Calculated properties

Calculations on tetragonal RuTa with r2SCAN meta-GGA yield a rigidity modulus of 80 GPa and an E-modulus of 218 GPa. Measurements on it find a Young's modulus of 250 GPa (L1_0).